First-principles data

Compound	Symmetry	System	Method	Remark	Result
(001) marcasite ferrous disulfide surface	No. 58	5.1 Å thick film	DFT-PBE	doubtful	⟨dNN⟩ 2.115 Å; slab thickness between the outermost nuclei 3.349 Å; closest atom–atom distance 2.059 Å
BN	P-6m2	sheet, 1 layer	rev-vdW-DF2	-	VBM depth below vacuum 5.98 eV